{"formula": "Cu3Pt intermetallic", "sg": "Pm-3m", "case": "(111) slab, thickness t = 6.5 Å", "xc": "PBE", "mean distance to the closest neighbouring atom [Å]": 2.606, "film thickness measured between the outermost atomic centers [Å]": 4.284, "shortest interatomic distance d_min [Å]": 2.599}
{"formula": "Ti2N2O(110)", "sg": "Cmc21", "case": "thickness t = 10.3 Å", "xc": "PBEsol", "mean distance to the closest neighbouring atom [Å]": 1.822, "film thickness measured between the outermost atomic centers [Å]": 8.382, "shortest interatomic distance d_min [Å]": 1.758}
{"formula": "TaMn2Al", "sg": "Fm-3m", "case": "(110) surface, 8.4 Å film", "xc": "PBEsol", "mean distance to the closest neighbouring atom [Å]": 2.530, "film thickness measured between the outermost atomic centers [Å]": 6.453, "shortest interatomic distance d_min [Å]": 2.496}
{"formula": "InGaPSb(11-20)", "sg": "R3m", "case": "thickness t = 8.6 Å", "xc": "PBE", "mean distance to the closest neighbouring atom [Å]": 2.533, "film thickness measured between the outermost atomic centers [Å]": 7.738, "shortest interatomic distance d_min [Å]": 2.398}
{"formula": "HfC (hafnium carbide)", "case": "film with its surfaces parallel to the (001) planes, approximately 12 Å thick, with W on the outermost Hf sites", "xc": "PBEsol", "mean distance to the closest neighbouring atom [Å]": 2.160, "thickness excluding van der Waals radii [Å]": 9.086, "substituent–host NN distance in the slab [Å]": 1.989}
{"formula": "Cu", "case": "film with its surfaces parallel to the (0001) planes, approximately 10 Å thick, with Au on the outermost Cu sites", "xc": "PBEsol", "mean distance to the closest neighbouring atom [Å]": 2.520}
{"formula": "Hg2SiO4", "sg": "Fddd", "case": "2D form, number of layers: 1", "xc": "PBE+D3(BJ)", "mean distance to the closest neighbouring atom [Å]": 1.736, "thickness excluding van der Waals radii [Å]": 2.081, "unit-cell edge length a [Å]": 6.549, "b-axis length [Å]": 10.81}
{"formula": "InMnPCl", "sg": "R3m", "case": "2D form, 2-layer", "xc": "rev-vdW-DF2", "mean distance to the closest neighbouring atom [Å]": 2.552, "thickness excluding van der Waals radii [Å]": 13.91, "avg. interlayer spacing [Å]": 8.562}
{"formula": "BiSbTe3", "sg": "P2/m", "case": "2D form, 2-layer", "xc": "PBE+D3(BJ)", "mean distance to the closest neighbouring atom [Å]": 3.043, "thickness excluding van der Waals radii [Å]": 17.62, "avg. interlayer spacing [Å]": 10.11}
{"formula": "ordered PtS0.5Se1.5", "sg": "Pm", "case": "2D form, 2-layer", "xc": "r2SCAN+D3(BJ)", "mean distance to the closest neighbouring atom [Å]": 2.453, "thickness excluding van der Waals radii [Å]": 8.083, "avg. interlayer spacing [Å]": 5.372}
{"formula": "HgSe", "sg": "P3221", "case": "(10-10) surface, 8.7 Å film", "xc": "PBE", "mean distance to the closest neighbouring atom [Å]": 2.520, "film thickness measured between the outermost atomic centers [Å]": 8.485, "shortest interatomic distance d_min [Å]": 2.483}
{"formula": "PtPdSi (platinum palladium silicide)", "sg": "P-62m", "case": "(10-10) slab, thickness t = 22.2 Å", "xc": "PBEsol", "mean distance to the closest neighbouring atom [Å]": 2.424, "film thickness measured between the outermost atomic centers [Å]": 20.70, "shortest interatomic distance d_min [Å]": 2.333}
{"formula": "Pt2Si (platinum silicide)", "sg": "I4/mmm", "case": "(101) slab, thickness t = 9.8 Å", "xc": "PBEsol", "mean distance to the closest neighbouring atom [Å]": 2.396, "film thickness measured between the outermost atomic centers [Å]": 7.696, "shortest interatomic distance d_min [Å]": 2.358}
{"formula": "beta-MoB2(11-20)", "sg": "R-3m", "case": "thickness t = 9.1 Å", "xc": "PBE", "mean distance to the closest neighbouring atom [Å]": 1.902, "film thickness measured between the outermost atomic centers [Å]": 7.697, "shortest interatomic distance d_min [Å]": 1.663}
{"formula": "TiRuAgAl intermetallic", "sg": "F-43m", "case": "(110) slab, thickness t = 6.6 Å", "xc": "PBE", "mean distance to the closest neighbouring atom [Å]": 2.630, "film thickness measured between the outermost atomic centers [Å]": 4.561, "shortest interatomic distance d_min [Å]": 2.519}
{"formula": "NaTl-type LiZn(111)", "sg": "Fd-3m", "case": "thickness t = 10.5 Å", "xc": "PBEsol", "mean distance to the closest neighbouring atom [Å]": 2.578, "film thickness measured between the outermost atomic centers [Å]": 9.756, "shortest interatomic distance d_min [Å]": 2.461}
{"formula": "CoCuAl2 intermetallic", "sg": "P4/mmm", "case": "(110) slab, thickness t = 6.1 Å", "xc": "PBE", "mean distance to the closest neighbouring atom [Å]": 2.481, "film thickness measured between the outermost atomic centers [Å]": 4.224, "shortest interatomic distance d_min [Å]": 2.401}
{"formula": "TiS2", "sg": "P-3m1", "case": "sheet, 2 layers", "xc": "PBE+D3(BJ)", "mean distance to the closest neighbouring atom [Å]": 2.411, "thickness excluding van der Waals radii [Å]": 8.457, "avg. interlayer spacing [Å]": 5.588}
{"formula": "Au3In intermetallic", "sg": "Pmmn", "case": "(100) slab, thickness t = 4.7 Å", "xc": "PBEsol", "mean distance to the closest neighbouring atom [Å]": 2.905, "film thickness measured between the outermost atomic centers [Å]": 2.497, "shortest interatomic distance d_min [Å]": 2.865}
{"formula": "Li3YBi2", "sg": "P-3m1", "case": "(10-10) surface, 12.1 Å film", "xc": "PBE", "mean distance to the closest neighbouring atom [Å]": 2.859, "film thickness measured between the outermost atomic centers [Å]": 11.11, "shortest interatomic distance d_min [Å]": 2.779}
{"formula": "La4N2S3(100)", "sg": "Pnnm", "case": "thickness t = 13.6 Å", "xc": "PBE", "mean distance to the closest neighbouring atom [Å]": 2.500, "film thickness measured between the outermost atomic centers [Å]": 13.27, "shortest interatomic distance d_min [Å]": 2.249}
{"formula": "ordered Ga0.6Al0.4As(11-20)", "sg": "R3m", "case": "thickness t = 6.1 Å", "xc": "PBE", "mean distance to the closest neighbouring atom [Å]": 2.472, "film thickness measured between the outermost atomic centers [Å]": 4.555, "shortest interatomic distance d_min [Å]": 2.447}
{"formula": "FeSi-type PtGa(001)", "case": "thickness t = 7.5 Å", "xc": "PBE", "mean distance to the closest neighbouring atom [Å]": 2.565, "film thickness measured between the outermost atomic centers [Å]": 5.695, "shortest interatomic distance d_min [Å]": 2.529}
{"formula": "Ni3Sn2Bi2 intermetallic", "sg": "C2/m", "case": "(001) slab, thickness t = 15.6 Å", "xc": "PBEsol", "mean distance to the closest neighbouring atom [Å]": 2.587, "film thickness measured between the outermost atomic centers [Å]": 13.91, "shortest interatomic distance d_min [Å]": 2.434}
{"formula": "WS2 (tungsten sulfide)", "sg": "P63/mmc", "case": "2D form, 4-layer", "xc": "PBE+D3(BJ)", "mean distance to the closest neighbouring atom [Å]": 2.408, "thickness excluding van der Waals radii [Å]": 21.41, "avg. interlayer spacing [Å]": 6.086}
{"formula": "CrTiN2 (chromium titanium nitride)", "sg": "P4/mmm", "case": "(110) slab, thickness t = 6.2 Å", "xc": "PBEsol", "mean distance to the closest neighbouring atom [Å]": 2.041, "film thickness measured between the outermost atomic centers [Å]": 4.264, "shortest interatomic distance d_min [Å]": 1.967}
{"formula": "AgCuNiSn", "case": "(110) film, about 9 Å thick, with In for the outermost Sn", "xc": "PBE", "mean distance to the closest neighbouring atom [Å]": 2.647, "thickness excluding van der Waals radii [Å]": 7.555, "substituent–host NN distance in the slab [Å]": 2.681}
{"formula": "TaMo intermetallic", "case": "film with its surfaces parallel to the (010) planes, thickness ≈ 14 Å, indexed as {110} in the underlying cubic cell, W substituted for the outermost Ta", "xc": "PBEsol", "mean distance to the closest neighbouring atom [Å]": 2.710, "thickness excluding van der Waals radii [Å]": 11.34, "substituent–host NN distance in the slab [Å]": 2.714}
{"formula": "Ag2NiSn intermetallic", "sg": "Pmn21", "case": "(100) slab, thickness t = 6.8 Å", "xc": "PBEsol", "mean distance to the closest neighbouring atom [Å]": 2.712, "film thickness measured between the outermost atomic centers [Å]": 4.853, "shortest interatomic distance d_min [Å]": 2.591}
{"formula": "double perovskite Ba2YNbO6(110)", "case": "thickness t = 9.0 Å", "xc": "r2SCAN", "mean distance to the closest neighbouring atom [Å]": 2.153, "film thickness measured between the outermost atomic centers [Å]": 8.522, "shortest interatomic distance d_min [Å]": 1.837}
{"formula": "ZrTiSn2S4Se4", "case": "2D form", "xc": "r2SCAN", "mean distance to the closest neighbouring atom [Å]": 2.542, "thickness excluding van der Waals radii [Å]": 3.031, "unit-cell edge length a [Å]": 7.346, "b-axis length [Å]": 13.03, "avg. distance from Ti to its 6 NNs [Å]": 2.540, "avg. distance from Zr to its 6 NNs [Å]": 2.643}
{"formula": "ferroelectric LiNbO3", "sg": "R3c", "case": "(11-20) surface, 7.7 Å film", "xc": "PBEsol", "mean distance to the closest neighbouring atom [Å]": 1.878, "film thickness measured between the outermost atomic centers [Å]": 7.935, "shortest interatomic distance d_min [Å]": 1.761}